At the AK13 level, Na₂ScInCl₆ (space group R3) (at the lattice parameters of Na₂ScInBr₆) shows a computed direct gap Eg,dir of 3.672 eV. At the DSH level, RbZn₂AlS₄ (space group I4̄2m) shows a computed direct gap Eg,dir of 3.214 eV. According to r2SCAN, KNa₂TlBrCl₃ (space group Pm) (+3% equibiaxial strain in (001), other strain components zero) has a computed direct gap Eg,dir of 4.254 eV. At the r2SCANh level, Li₂MgHgN₂ (space group R3m) shows a computed direct gap Eg,dir of 0.393 eV.